Formula; Space group; System; Theory; V magnetic moment at the saddle point [Bohr magnetons]
Ti₅Si₃; P6₃/mcm; interstitial vanadium diffusion; optB86b-vdW on r2SCAN geometries; 0